Calculated properties

We ran ωB97M-V//ωB97X-D3(BJ) on the gas-phase dissociation BMeCl⁺ → BCl⁺ + CH3 (remark: not checked against measurements) and found that its dissociation energy (T = 0 K) is 6.11 eV. We ran ωB97M-V//ωB97X-D3(BJ) on the gas-phase dissociation CF3C≡CH⁻ → CF3CC + H⁻ (parent molecule: 3,3,3-trifluoropropyne) (remark: not checked against measurements; the ion is at best metastable) and found that its dissociation energy (T = 0 K) is 5.00 eV. We ran ωB97M-V//ωB97X-D3(BJ) on the dissociation of Mn(CO)⁺ into Mn⁺ and CO in the gas phase (remark: not checked against measurements) and found that its dissociation energy (T = 0 K) is 0.45 eV. When the dissociation of CrO2Br2⁻ into CrOBr2 and O⁻ in the gas phase is calculated with ωB97M-V//ωB97X-D3(BJ) (remark: not checked against measurements; unsure, as CCSD(T) disagrees; the double hybrid and the other functionals disagree), the dissociation energy (T = 0 K) is 6.20 eV. We ran ωB97M-V//ωB97X-D3(BJ) on the gas-phase dissociation SnMeBr3⁻ → SnBr3⁻ + CH3 (remark: not checked against measurements) and found that its dissociation energy (T = 0 K) is 0.72 eV. When the gas-phase dissociation BH(AsH3)⁻ (rearranged) → B(AsH3)⁻ (as loosely held pieces) + H is calculated with ωB97M-V//ωB97X-D3(BJ) (remark: not checked against measurements), the dissociation energy (T = 0 K) is 6.54 eV. We ran ωB97M-V//ωB97X-D3(BJ) on the gas-phase dissociation Ni(MeCp)⁻ → Ni⁻ + MeCp (remark: not checked against measurements; a ground state's spin is unsure) and found that its dissociation energy (T = 0 K) is 2.34 eV. We ran ωB97M-V//ωB97X-D3(BJ) on the gas-phase dissociation CuCp(NMe3)⁺ → CuCp + NMe3⁺ (remark: not checked against measurements) and found that its dissociation energy (T = 0 K) is 2.56 eV. We ran ωB97M-V//ωB97X-D3(BJ) on loss of a neutral F atom from gaseous NbF⁻ to give Nb⁻ (remark: not checked against measurements; a ground state's spin is unsure; an atom's spin-orbit lowering may be too small) and found that its dissociation energy (T = 0 K) is 6.10 eV. We ran ωB97M-V//ωB97X-D3(BJ) on the dissociation of gaseous MoF2Cl4⁺ into MoFCl4 and F⁺ (remark: not checked against measurements) and found that its dissociation energy (T = 0 K) is 9.81 eV. We ran ωB97M-V//ωB97X-D3(BJ) on GeH2(OH)2⁺ → GeH2(OH)⁺ + OH (gas phase) (remark: not checked against measurements) and found that its dissociation energy (T = 0 K) is 1.32 eV. When the gas-phase dissociation ZnEtBr⁺ → ZnEt + Br⁺ is calculated with ωB97M-V//ωB97X-D3(BJ) (remark: not checked against measurements), the dissociation energy (T = 0 K) is 6.36 eV.